Relaxed structures from a DFT study of a neutral Bi atom on Si's site in clean Si(001)-2×1, strained by −1.5% in its plane

They can include metastable forms and reference structures, such as a clean host or a free molecule. Learned potentials proposed many of the starting structures, and made any amorphous part.

A slab (BiH32Si223, net moment 1 μB), relaxed in r2SCAN+rVV10 with the first 64 atoms held:
256
Lattice="15.1441 0 0 0 15.1441 0 0 0 32.5" pbc="T T F"
H 1.122 1.893 6
H 2.664 1.893 6
H 4.908 1.893 6
H 6.45 1.893 6
H 8.694 1.893 6
H 10.236 1.893 6
H 12.48 1.893 6
H 14.022 1.893 6
H 1.122 5.679 6
H 2.664 5.679 6
H 4.908 5.679 6
H 6.45 5.679 6
H 8.694 5.679 6
H 10.236 5.679 6
H 12.48 5.679 6
H 14.022 5.679 6
H 1.122 9.465 6
H 2.664 9.465 6
H 4.908 9.465 6
H 6.45 9.465 6
H 8.694 9.465 6
H 10.236 9.465 6
H 12.48 9.465 6
H 14.022 9.465 6
H 1.122 13.251 6
H 2.664 13.251 6
H 4.908 13.251 6
H 6.45 13.251 6
H 8.694 13.251 6
H 10.236 13.251 6
H 12.48 13.251 6
H 14.022 13.251 6
Si 0 1.893 6.98
Si 3.786 1.893 6.98
Si 7.572 1.893 6.98
Si 11.358 1.893 6.98
Si 0 5.679 6.98
Si 3.786 5.679 6.98
Si 7.572 5.679 6.98
Si 11.358 5.679 6.98
Si 0 9.465 6.98
Si 3.786 9.465 6.98
Si 7.572 9.465 6.98
Si 11.358 9.465 6.98
Si 0 13.251 6.98
Si 3.786 13.251 6.98
Si 7.572 13.251 6.98
Si 11.358 13.251 6.98
Si 0 0 8.354
Si 3.786 0 8.354
Si 7.572 0 8.354
Si 11.358 0 8.354
Si 0 3.786 8.354
Si 3.786 3.786 8.354
Si 7.572 3.786 8.354
Si 11.358 3.786 8.354
Si 0 7.572 8.354
Si 3.786 7.572 8.354
Si 7.572 7.572 8.354
Si 11.358 7.572 8.354
Si 0 11.358 8.354
Si 3.786 11.358 8.354
Si 7.572 11.358 8.354
Si 11.358 11.358 8.354
Si 1.893 0 9.723
Si 5.679 0 9.73
Si 9.465 0 9.722
Si 13.251 0.001 9.729
Si 1.893 3.786 9.722
Si 5.679 3.786 9.729
Si 9.465 3.786 9.722
Si 13.251 3.786 9.73
Si 1.893 7.572 9.723
Si 5.679 7.572 9.73
Si 9.465 7.572 9.722
Si 13.251 7.572 9.73
Si 1.893 11.358 9.723
Si 5.679 11.358 9.73
Si 9.465 11.358 9.722
Si 13.251 11.358 9.73
Si 1.893 1.893 11.093
Si 5.68 1.893 11.106
Si 9.465 1.893 11.093
Si 13.251 1.893 11.107
Si 1.893 5.679 11.093
Si 5.68 5.679 11.106
Si 9.465 5.679 11.092
Si 13.251 5.679 11.106
Si 1.893 9.465 11.093
Si 5.68 9.465 11.106
Si 9.465 9.465 11.093
Si 13.251 9.465 11.107
Si 1.893 13.251 11.093
Si 5.679 13.251 11.106
Si 9.464 13.251 11.092
Si 13.249 13.252 11.105
Si 0.008 1.893 12.474
Si 3.779 1.893 12.473
Si 7.581 1.893 12.474
Si 11.35 1.893 12.474
Si 0.008 5.678 12.473
Si 3.779 5.679 12.473
Si 7.581 5.678 12.474
Si 11.349 5.679 12.474
Si 0.008 9.465 12.474
Si 3.779 9.465 12.473
Si 7.58 9.465 12.474
Si 11.35 9.466 12.474
Si 0.006 13.251 12.47
Si 3.779 13.252 12.474
Si 7.58 13.251 12.473
Si 11.348 13.252 12.473
Si 3.773 0.002 13.848
Si 7.582 0 13.848
Si 11.34 0 13.848
Si 0.016 3.786 13.849
Si 3.778 3.786 13.848
Si 7.591 3.786 13.848
Si 11.349 3.786 13.849
Si 0.009 7.571 13.847
Si 3.77 7.572 13.846
Si 7.582 7.571 13.848
Si 11.34 7.572 13.848
Si 0.013 11.36 13.846
Si 3.778 11.358 13.846
Si 7.589 11.358 13.847
Si 11.347 11.36 13.848
Si 0.01 15.142 13.845
Si 5.678 0.001 15.199
Si 13.247 -0.001 15.192
Si 1.898 3.785 15.247
Si 5.686 3.785 15.196
Si 13.255 3.786 15.198
Si 1.89 7.571 15.246
Si 5.675 7.571 15.196
Si 13.246 7.571 15.194
Si 1.896 11.362 15.242
Si 5.684 11.36 15.195
Si 9.469 11.36 15.25
Si 13.252 11.359 15.197
Si 1.89 15.141 15.244
Si 9.46 0.001 15.251
Si 9.47 3.785 15.251
Si 9.46 7.571 15.25
Si 1.89 1.889 16.627
Si 5.687 1.895 16.564
Si 9.467 1.893 16.638
Si 13.251 1.89 16.558
Si 1.894 5.678 16.633
Si 5.681 5.677 16.559
Si 9.467 5.678 16.636
Si 13.248 5.68 16.561
Si 1.883 9.469 16.622
Si 5.677 9.466 16.557
Si 9.462 9.465 16.634
Si 13.242 9.463 16.558
Si 1.903 13.251 16.632
Si 5.684 13.251 16.563
Si 9.466 13.252 16.636
Si 13.254 13.253 16.559
Si 3.821 1.881 17.96
Si 7.54 1.896 17.983
Si 11.399 1.888 17.973
Si 15.106 1.89 17.967
Si 3.826 5.677 17.97
Si 7.535 5.676 17.973
Si 11.395 5.68 17.978
Si 15.106 5.677 17.968
Si 3.813 9.478 17.954
Si 7.531 9.469 17.971
Si 11.39 9.458 17.976
Si 15.099 9.466 17.963
Si 3.833 13.253 17.978
Si 7.537 13.254 17.977
Si 11.398 13.257 17.97
Si 15.116 13.252 17.963
Si 3.812 3.771 19.331
Si 11.399 3.783 19.343
Si 15.058 3.782 19.341
Si 3.841 7.588 19.322
Si 7.534 7.572 19.34
Si 15.087 7.573 19.336
Si 3.828 11.357 19.35
Si 7.494 11.358 19.35
Si 11.399 11.36 19.335
Si 15.072 11.36 19.335
Si 15.122 15.141 19.34
Si 3.884 0.002 19.355
Si 7.549 0.001 19.356
Si 11.439 0 19.355
Si 7.506 3.792 19.362
Si 11.418 7.569 19.363
Si 1.932 -0.002 20.603
Si 9.496 0.014 20.626
Si 1.861 3.773 20.596
Si 9.458 3.782 20.621
Si 1.898 7.576 20.588
Si 9.466 7.573 20.634
Si 1.87 11.357 20.602
Si 9.449 11.367 20.595
Si 5.726 0.013 20.847
Si 5.64 3.748 20.816
Si 13.225 3.782 20.834
Si 5.686 7.618 20.793
Si 13.267 7.562 20.838
Si 5.657 11.36 20.842
Si 13.232 11.363 20.812
Si 13.295 15.14 20.822
Si 1.832 5.678 21.925
Si 1.894 9.46 21.949
Si 1.914 1.889 21.961
Si 9.517 1.902 21.981
Si 9.549 5.672 21.962
Si 9.478 9.483 21.956
Si 1.905 13.249 21.954
Si 9.476 13.249 21.958
Si 5.466 5.7 22.111
Si 13.27 1.882 22.235
Si 13.265 9.475 22.222
Si 13.266 13.246 22.234
Si 5.725 1.893 22.292
Si 13.225 5.67 22.261
Si 5.686 9.467 22.267
Si 5.695 13.256 22.255
Si 3.706 1.778 23.521
Si 11.293 1.81 23.499
Si 0.113 2.001 23.502
Si 7.749 1.973 23.546
Si 0.075 5.56 23.505
Si 3.588 5.803 23.488
Si 3.678 9.348 23.509
Si 11.285 9.382 23.496
Si 0.102 9.578 23.503
Si 7.697 9.646 23.518
Si 0.112 13.139 23.503
Si 7.692 13.13 23.517
Si 3.696 13.363 23.513
Si 11.279 13.357 23.502
Si 11.25 5.724 23.553
Bi 7.551 5.513 23.763
Si 2.775 3.771 24.245
Si 0.976 7.567 24.243
Si 2.797 11.36 24.248
Si 8.634 15.104 24.219
Si 1 -0.001 24.251
Si 8.744 7.771 24.348
Si 10.374 11.372 24.255
Si 10.639 3.733 24.618
Si 10.831 0.002 24.975
Si 0.569 3.782 25.003
Si 3.186 7.573 25.015
Si 10.941 7.595 25.013
Si 0.586 11.358 25.001
Si 8.165 11.39 25.045
Si 3.21 15.141 25.011
Si 8.36 3.463 25.343

A slab (BiH32Si223, net moment 1 μB), relaxed in r2SCAN+rVV10 with the first 64 atoms held:
256
Lattice="15.1441 0 0 0 15.1441 0 0 0 32.5" pbc="T T F"
H 1.122 1.893 6
H 2.664 1.893 6
H 4.908 1.893 6
H 6.45 1.893 6
H 8.694 1.893 6
H 10.236 1.893 6
H 12.48 1.893 6
H 14.022 1.893 6
H 1.122 5.679 6
H 2.664 5.679 6
H 4.908 5.679 6
H 6.45 5.679 6
H 8.694 5.679 6
H 10.236 5.679 6
H 12.48 5.679 6
H 14.022 5.679 6
H 1.122 9.465 6
H 2.664 9.465 6
H 4.908 9.465 6
H 6.45 9.465 6
H 8.694 9.465 6
H 10.236 9.465 6
H 12.48 9.465 6
H 14.022 9.465 6
H 1.122 13.251 6
H 2.664 13.251 6
H 4.908 13.251 6
H 6.45 13.251 6
H 8.694 13.251 6
H 10.236 13.251 6
H 12.48 13.251 6
H 14.022 13.251 6
Si 0 1.893 6.98
Si 3.786 1.893 6.98
Si 7.572 1.893 6.98
Si 11.358 1.893 6.98
Si 0 5.679 6.98
Si 3.786 5.679 6.98
Si 7.572 5.679 6.98
Si 11.358 5.679 6.98
Si 0 9.465 6.98
Si 3.786 9.465 6.98
Si 7.572 9.465 6.98
Si 11.358 9.465 6.98
Si 0 13.251 6.98
Si 3.786 13.251 6.98
Si 7.572 13.251 6.98
Si 11.358 13.251 6.98
Si 0 0 8.354
Si 3.786 0 8.354
Si 7.572 0 8.354
Si 11.358 0 8.354
Si 0 3.786 8.354
Si 3.786 3.786 8.354
Si 7.572 3.786 8.354
Si 11.358 3.786 8.354
Si 0 7.572 8.354
Si 3.786 7.572 8.354
Si 7.572 7.572 8.354
Si 11.358 7.572 8.354
Si 0 11.358 8.354
Si 3.786 11.358 8.354
Si 7.572 11.358 8.354
Si 11.358 11.358 8.354
Si 1.893 0 9.723
Si 5.679 0 9.729
Si 9.465 0 9.723
Si 13.251 0.001 9.729
Si 1.893 3.786 9.723
Si 5.679 3.786 9.729
Si 9.465 3.786 9.723
Si 13.251 3.786 9.73
Si 1.893 7.572 9.723
Si 5.679 7.572 9.729
Si 9.465 7.572 9.723
Si 13.251 7.572 9.73
Si 1.893 11.358 9.723
Si 5.679 11.358 9.729
Si 9.465 11.358 9.723
Si 13.251 11.357 9.729
Si 1.893 1.893 11.093
Si 5.679 1.893 11.106
Si 9.465 1.893 11.093
Si 13.251 1.894 11.107
Si 1.893 5.679 11.093
Si 5.679 5.679 11.106
Si 9.465 5.679 11.093
Si 13.251 5.679 11.106
Si 1.893 9.465 11.093
Si 5.679 9.465 11.106
Si 9.465 9.465 11.093
Si 13.251 9.465 11.107
Si 1.893 13.251 11.093
Si 5.679 13.251 11.105
Si 9.465 13.251 11.093
Si 13.251 13.251 11.101
Si 0.008 1.893 12.475
Si 3.779 1.893 12.473
Si 7.58 1.892 12.473
Si 11.35 1.893 12.474
Si 0.007 5.679 12.474
Si 3.779 5.679 12.473
Si 7.58 5.679 12.473
Si 11.351 5.679 12.474
Si 0.008 9.465 12.474
Si 3.779 9.466 12.473
Si 7.579 9.465 12.473
Si 11.35 9.465 12.475
Si 0.005 13.251 12.47
Si 3.779 13.252 12.473
Si 7.579 13.251 12.473
Si 11.353 13.252 12.47
Si 3.772 0 13.848
Si 7.581 -0.001 13.847
Si 0.015 3.787 13.849
Si 3.776 3.786 13.847
Si 7.589 3.785 13.847
Si 11.35 3.787 13.849
Si 0.009 7.571 13.849
Si 3.769 7.573 13.847
Si 7.582 7.572 13.847
Si 11.343 7.572 13.849
Si 0.012 11.36 13.846
Si 3.777 11.359 13.847
Si 7.587 11.358 13.848
Si 11.351 11.361 13.845
Si 0.007 15.141 13.845
Si 11.346 15.142 13.846
Si 13.249 0.001 15.199
Si 1.898 3.785 15.248
Si 5.683 3.783 15.195
Si 9.469 3.785 15.248
Si 13.255 3.786 15.199
Si 1.889 7.573 15.248
Si 5.675 7.575 15.195
Si 9.461 7.573 15.248
Si 13.247 7.572 15.199
Si 1.895 11.364 15.242
Si 5.683 11.36 15.199
Si 9.471 11.364 15.242
Si 13.254 11.358 15.199
Si 1.887 15.138 15.242
Si 5.676 15.143 15.199
Si 9.463 15.139 15.242
Si 1.885 1.886 16.623
Si 5.681 1.893 16.563
Si 9.475 1.886 16.623
Si 13.254 1.894 16.566
Si 1.891 5.679 16.634
Si 5.679 5.679 16.556
Si 9.467 5.679 16.634
Si 13.251 5.679 16.563
Si 1.883 9.472 16.623
Si 5.678 9.465 16.563
Si 9.473 9.472 16.623
Si 13.248 9.464 16.565
Si 1.897 13.251 16.634
Si 5.679 13.251 16.567
Si 9.461 13.251 16.634
Si 13.251 13.251 16.562
Si 3.812 1.874 17.958
Si 7.549 1.877 17.959
Si 11.396 1.889 17.973
Si 15.111 1.895 17.977
Si 3.827 5.68 17.968
Si 7.531 5.678 17.968
Si 11.395 5.681 17.974
Si 15.108 5.677 17.974
Si 3.809 9.481 17.959
Si 7.546 9.484 17.958
Si 11.391 9.463 17.977
Si 15.106 9.469 17.973
Si 15.111 13.25 17.968
Si 3.825 13.251 17.98
Si 7.533 13.251 17.98
Si 11.391 13.253 17.968
Si 3.79 3.771 19.32
Si 7.535 3.773 19.327
Si 11.4 3.786 19.342
Si 3.823 7.585 19.327
Si 7.569 7.587 19.32
Si 15.102 7.572 19.342
Si 11.39 11.362 19.342
Si 15.071 11.362 19.348
Si 11.43 15.14 19.349
Si 15.112 15.14 19.342
Si 7.538 0 19.357
Si 15.074 3.788 19.356
Si 11.428 7.57 19.356
Si 3.82 11.358 19.357
Si 7.496 11.36 19.36
Si 3.863 15.143 19.36
Si 9.488 0 20.62
Si 1.871 3.782 20.635
Si 9.46 3.786 20.625
Si 1.898 7.572 20.624
Si 9.487 7.577 20.635
Si 1.87 11.358 20.619
Si 9.445 11.364 20.615
Si 1.913 15.139 20.615
Si 5.655 3.611 20.726
Si 5.704 7.747 20.726
Si 13.226 3.784 20.831
Si 13.277 7.573 20.831
Si 5.65 11.372 20.847
Si 13.222 11.369 20.819
Si 5.708 15.13 20.847
Si 13.28 15.133 20.819
Si 1.884 1.882 21.968
Si 9.475 1.895 21.966
Si 1.843 5.682 21.978
Si 9.515 5.676 21.979
Si 1.883 9.464 21.966
Si 9.474 9.476 21.969
Si 1.893 13.25 21.971
Si 9.464 13.252 21.972
Si 13.25 1.879 22.223
Si 13.251 5.679 22.243
Si 13.252 9.48 22.223
Si 13.251 13.251 22.245
Si 5.682 1.858 22.288
Si 5.677 9.5 22.288
Si 5.679 13.251 22.264
Bi 5.68 5.679 22.378
Si 3.657 1.799 23.526
Si 11.272 1.775 23.495
Si 0.081 1.977 23.498
Si 7.703 2.001 23.524
Si 0.064 5.563 23.532
Si 11.294 5.794 23.532
Si 3.655 9.356 23.523
Si 11.277 9.381 23.498
Si 0.086 9.583 23.495
Si 7.701 9.559 23.527
Si 0.097 13.134 23.511
Si 7.674 13.125 23.52
Si 3.684 13.376 23.52
Si 11.261 13.368 23.511
Si 7.947 5.523 23.722
Si 3.411 5.834 23.721
Si 10.449 3.774 24.303
Si 0.91 7.584 24.301
Si 2.791 11.377 24.252
Si 10.377 11.37 24.262
Si 0.981 15.132 24.261
Si 8.566 15.125 24.251
Si 2.694 3.743 24.362
Si 8.664 7.614 24.362
Si 3.193 0.008 25.017
Si 10.776 0.006 24.999
Si 0.468 3.747 25.019
Si 10.889 7.61 25.017
Si 8.166 11.35 25.018
Si 0.58 11.352 25
Si 8.261 3.681 25.14
Si 3.097 7.677 25.138

A slab (BiH32Si223, net moment 1 μB), relaxed in r2SCAN+rVV10 with the first 64 atoms held:
256
Lattice="15.1441 0 0 0 15.1441 0 0 0 32.5" pbc="T T F"
H 1.122 1.893 6
H 2.664 1.893 6
H 4.908 1.893 6
H 6.45 1.893 6
H 8.694 1.893 6
H 10.236 1.893 6
H 12.48 1.893 6
H 14.022 1.893 6
H 1.122 5.679 6
H 2.664 5.679 6
H 4.908 5.679 6
H 6.45 5.679 6
H 8.694 5.679 6
H 10.236 5.679 6
H 12.48 5.679 6
H 14.022 5.679 6
H 1.122 9.465 6
H 2.664 9.465 6
H 4.908 9.465 6
H 6.45 9.465 6
H 8.694 9.465 6
H 10.236 9.465 6
H 12.48 9.465 6
H 14.022 9.465 6
H 1.122 13.251 6
H 2.664 13.251 6
H 4.908 13.251 6
H 6.45 13.251 6
H 8.694 13.251 6
H 10.236 13.251 6
H 12.48 13.251 6
H 14.022 13.251 6
Si 0 1.893 6.98
Si 3.786 1.893 6.98
Si 7.572 1.893 6.98
Si 11.358 1.893 6.98
Si 0 5.679 6.98
Si 3.786 5.679 6.98
Si 7.572 5.679 6.98
Si 11.358 5.679 6.98
Si 0 9.465 6.98
Si 3.786 9.465 6.98
Si 7.572 9.465 6.98
Si 11.358 9.465 6.98
Si 0 13.251 6.98
Si 3.786 13.251 6.98
Si 7.572 13.251 6.98
Si 11.358 13.251 6.98
Si 0 0 8.354
Si 3.786 0 8.354
Si 7.572 0 8.354
Si 11.358 0 8.354
Si 0 3.786 8.354
Si 3.786 3.786 8.354
Si 7.572 3.786 8.354
Si 11.358 3.786 8.354
Si 0 7.572 8.354
Si 3.786 7.572 8.354
Si 7.572 7.572 8.354
Si 11.358 7.572 8.354
Si 0 11.358 8.354
Si 3.786 11.358 8.354
Si 7.572 11.358 8.354
Si 11.358 11.358 8.354
Si 1.893 0 9.723
Si 5.679 0 9.729
Si 9.465 0 9.723
Si 13.251 0.002 9.729
Si 1.893 3.786 9.723
Si 5.679 3.786 9.729
Si 9.465 3.786 9.723
Si 13.251 3.786 9.73
Si 1.893 7.572 9.723
Si 5.679 7.572 9.729
Si 9.465 7.572 9.723
Si 13.251 7.572 9.73
Si 1.893 11.358 9.723
Si 5.679 11.358 9.729
Si 9.465 11.358 9.723
Si 13.251 11.357 9.729
Si 1.893 1.893 11.093
Si 5.679 1.893 11.106
Si 9.465 1.893 11.093
Si 13.251 1.894 11.107
Si 1.893 5.679 11.093
Si 5.679 5.679 11.106
Si 9.465 5.679 11.093
Si 13.251 5.679 11.106
Si 1.893 9.465 11.093
Si 5.679 9.465 11.106
Si 9.465 9.465 11.093
Si 13.251 9.464 11.107
Si 1.893 13.251 11.093
Si 5.679 13.251 11.105
Si 9.465 13.251 11.093
Si 13.251 13.251 11.101
Si 0.008 1.893 12.474
Si 3.779 1.893 12.473
Si 7.579 1.892 12.473
Si 11.35 1.893 12.475
Si 0.007 5.679 12.474
Si 3.779 5.679 12.474
Si 7.579 5.679 12.474
Si 11.351 5.679 12.474
Si 0.008 9.465 12.475
Si 3.779 9.466 12.473
Si 7.579 9.465 12.473
Si 11.35 9.465 12.474
Si 0.005 13.251 12.47
Si 3.779 13.251 12.473
Si 7.579 13.251 12.473
Si 11.353 13.251 12.47
Si 3.778 0 13.847
Si 7.587 -0.001 13.847
Si 0.009 3.786 13.849
Si 3.769 3.786 13.848
Si 7.582 3.785 13.847
Si 11.343 3.787 13.849
Si 0.015 7.571 13.849
Si 3.776 7.573 13.847
Si 7.589 7.572 13.848
Si 11.35 7.572 13.849
Si 0.007 11.361 13.845
Si 3.771 11.359 13.847
Si 7.58 11.358 13.847
Si 11.346 11.36 13.846
Si 0.012 15.142 13.846
Si 11.351 15.142 13.845
Si 13.254 0 15.199
Si 1.889 3.786 15.248
Si 5.675 3.784 15.196
Si 9.46 3.785 15.248
Si 13.247 3.786 15.2
Si 1.898 7.573 15.248
Si 5.683 7.575 15.196
Si 9.469 7.572 15.248
Si 13.255 7.572 15.199
Si 1.887 11.364 15.241
Si 5.675 11.36 15.199
Si 9.463 11.364 15.241
Si 13.248 11.358 15.199
Si 1.895 15.139 15.241
Si 5.683 15.142 15.199
Si 9.471 15.138 15.242
Si 1.883 1.886 16.623
Si 5.678 1.893 16.563
Si 9.473 1.885 16.623
Si 13.248 1.894 16.565
Si 1.892 5.679 16.634
Si 5.679 5.679 16.557
Si 9.467 5.679 16.634
Si 13.251 5.679 16.564
Si 1.885 9.473 16.623
Si 5.68 9.466 16.562
Si 9.475 9.472 16.623
Si 13.254 9.464 16.565
Si 1.897 13.252 16.633
Si 5.679 13.251 16.568
Si 9.461 13.251 16.633
Si 13.251 13.251 16.563
Si 3.81 1.877 17.959
Si 7.546 1.874 17.958
Si 11.392 1.894 17.977
Si 15.106 1.889 17.973
Si 3.827 5.678 17.969
Si 7.531 5.68 17.969
Si 11.394 5.676 17.974
Si 15.108 5.682 17.974
Si 3.812 9.484 17.958
Si 7.548 9.481 17.959
Si 11.396 9.468 17.973
Si 15.11 9.464 17.976
Si 11.391 13.249 17.968
Si 3.824 13.251 17.98
Si 7.534 13.251 17.98
Si 15.112 13.253 17.968
Si 3.824 3.772 19.328
Si 7.57 3.771 19.321
Si 15.103 3.786 19.342
Si 3.788 7.588 19.321
Si 7.535 7.586 19.328
Si 11.399 7.572 19.342
Si 11.431 11.361 19.348
Si 15.113 11.362 19.342
Si 11.389 15.14 19.342
Si 15.071 15.141 19.348
Si 3.819 0 19.357
Si 7.495 -0.001 19.36
Si 11.429 3.788 19.356
Si 15.073 7.571 19.356
Si 3.863 11.359 19.36
Si 7.539 11.358 19.357
Si 1.869 0.002 20.62
Si 1.898 3.786 20.625
Si 9.488 3.78 20.636
Si 1.871 7.578 20.635
Si 9.46 7.573 20.625
Si 1.914 11.363 20.616
Si 9.489 11.356 20.62
Si 9.444 15.139 20.616
Si 5.705 3.61 20.727
Si 5.653 7.748 20.727
Si 13.278 3.784 20.83
Si 13.225 7.574 20.83
Si 5.709 11.372 20.847
Si 13.28 11.369 20.818
Si 5.649 15.13 20.847
Si 13.222 15.133 20.818
Si 1.881 1.895 21.969
Si 9.473 1.882 21.973
Si 1.844 5.676 21.975
Si 9.514 5.682 21.976
Si 1.885 9.476 21.972
Si 9.477 9.463 21.97
Si 9.465 13.249 21.969
Si 1.893 13.253 21.969
Si 13.252 1.878 22.223
Si 13.251 5.679 22.24
Si 13.25 9.48 22.223
Si 13.251 13.251 22.244
Si 5.676 1.856 22.29
Si 5.683 9.501 22.29
Si 5.679 13.251 22.263
Bi 5.679 5.679 22.376
Si 0.083 1.77 23.498
Si 7.699 1.794 23.529
Si 3.655 2.005 23.525
Si 11.279 1.981 23.5
Si 11.293 5.568 23.529
Si 0.065 5.791 23.529
Si 0.079 9.378 23.5
Si 7.704 9.353 23.526
Si 3.659 9.563 23.53
Si 11.275 9.588 23.498
Si 3.683 13.129 23.518
Si 11.26 13.137 23.509
Si 0.097 13.364 23.509
Si 7.675 13.372 23.518
Si 3.412 5.529 23.719
Si 7.946 5.83 23.72
Si 0.91 3.769 24.297
Si 10.449 7.589 24.298
Si 0.979 11.366 24.261
Si 8.567 11.373 24.251
Si 2.791 15.129 24.25
Si 10.38 15.136 24.261
Si 8.661 3.738 24.361
Si 2.697 7.62 24.363
Si 0.58 0 25
Si 8.168 0.002 25.017
Si 10.887 3.754 25.016
Si 0.471 7.605 25.017
Si 3.191 11.356 25.017
Si 10.778 11.359 25
Si 3.096 3.687 25.137
Si 8.263 7.671 25.138
